First-principles data

Task: estimate the PET-OMat-S (machine-learned potential) result for trigonal ordered Hf₀.₇₅Ti₀.₂₅As (P3m1, No. 156).
Answer: bulk modulus B0 124 GPa

Q: What does PBEsol give for monoclinic V₂W (C2/m, No. 12)?
A: The bulk modulus B0 is 237 GPa.

Task: estimate the MACE-MPA-0 (machine-learned potential) result for monoclinic Fe₂PtCo₆ (C2/m, No. 12).
Answer: bulk modulus B0 185 GPa

Q: What does r²SCAN give for Ca4Ag2AuBi (R-3m)?
A: The bulk modulus B0 is 41 GPa.

Q: What does PBEsol give for trigonal LiLuSTe (P3m1, No. 156)?
A: The bulk modulus B0 is 43 GPa.

Q: What does SevenNet-l3i5 (machine-learned potential) give for monoclinic AcHO₂ (P2₁, No. 4) (remark: doubtful)?
A: The bulk modulus B0 is 67 GPa.

Task: estimate the EAM (force field) result for orthorhombic Pt₃Ni₅ (Cmmm, No. 65).
Answer: bulk modulus B0 207 GPa

Q: What does PET-OMat-S (machine-learned potential) give for TiCoPtGa (I-4m2)?
A: The bulk modulus B0 is 181 GPa.